Computed values

TaSn3Se6Te2 (space group P-6m2)
functional: HSE06+D3(BJ)
calculated electronic band gap: 0.00 eV

Cs₂Rb₂AgAuP₂ (space group #5), +1.2% shear strain between [010] and [100]
functional: HSE06
calculated electronic band gap: 1.63 eV

La₂CI₂ (space group #164)
functional: BEEF-vdW
direction-averaged hole mass mh (harmonic mean): 1.762 m0
Hill shear modulus: 10.00 GPa
Hill-averaged Young's modulus: 26.14 GPa
C11: 68.12 GPa
C12: 26.88 GPa

C₁₄H₈N₂ (space group #4), at 1.5 GPa
functional: TASK
remark: doubtful: this method may have relaxed the cell to another structure than the given one
electron band mass: 2.38 m0

Pd₅Si₂ (space group #15), at 8 GPa
functional: r2SCAN-L
mean density of states in a window of roughly ±0.4 eV centred on EF: 0.314 states/eV per atom

GdY3Cu2O8 (space group Amm2), -2% uniaxial strain along [010]
functional: PBEsol
unit-cell parameter a: 5.443 Å
lattice constant b: 5.309 Å
unit cell dimension c: 11.66 Å
density ρ: 6.692 g/cc
average distance from each atom to its closest neighbor: 2.084 Å
shortest O nearest-neighbour distance: 1.900 Å

LaCdIn₅ (space group #123)
functional: r²SCAN
heat of formation: -0.31 eV atom⁻¹

ordered PdSe₀.₅S₁.₅ (space group #4), -2.4% biaxial strain in the (001) plane, other dimensions held
functional: r2SCAN+rVV10
elastic strain energy: 16.44 meV/atom
mean in-plane normal stress in the tension-positive convention: -5.823 GPa

Mo3Ir2Ni (space group P-6m2)
functional: WC
mean density of states in a window of roughly ±0.2 eV centred on EF: 0.899 states/eV per atom

Mo₂ReS₄Se₂ (space group #156)
functional: HSE06+D3(BJ)
remark: doubtful: it includes the strain energy of another functional's geometry
heat of formation: -0.68 eV atom⁻¹

Ir3Ge4 (space group R-3m)
functional: SevenNet-l3i5 (machine-learned potential)
heat of formation: -0.26 eV atom⁻¹

Cd₂PbSiSb₄ (space group #121)
functional: r²SCAN
mean density of states in a window of roughly ±0.2 eV centred on EF: 0.206 states/eV per atom